At the DFT (PBEsol) level, MgPoF6 [R-3] shows a net magnetization of 0.00 μ_B/atom.

At the optB86b-vdW level, YSBr [#59] shows a net magnetization of 0.00 μ_B/atom.

According to DFT (r2SCAN), TlPbAs [#164] has a net magnetization of 0.00 μ_B/atom.

According to DFT (r2SCAN), Ag₂Os₃O₉ [#204] has a net magnetization of 0.07 μ_B/atom.

According to r2SCAN+rVV10, CaAl₂Te₄ [#82] has a net magnetization of 0.00 μ_B/atom.

At the vdW-DF3-opt2 level, CdPO3 [P-31m] shows a net magnetization of 0.00 μ_B/atom.

According to r2SCAN+D4, AuSbTe [#156] has a net magnetization of 0.00 μ_B/atom.

According to DFT (r2SCAN), Sc₂Ni₂B₃C₂ [#139] has a net magnetization of 0.00 μ_B/atom.

According to DFT (PBEsol), Mg₂Ir₃Ge [#166] has a net magnetization of 0.00 μ_B/atom.

At the r2SCAN+rVV10 level, LaBiTa₂O₈ [#5] shows a net magnetization of 0.00 μ_B/atom.

At the r2SCAN+rVV10 level, Na₂PtS₂ [#36] shows a net magnetization of 0.00 μ_B/atom.

At the DFT (PBEsol) level, SrCdZnO₃ [#9] shows a net magnetization of 0.00 μ_B/atom.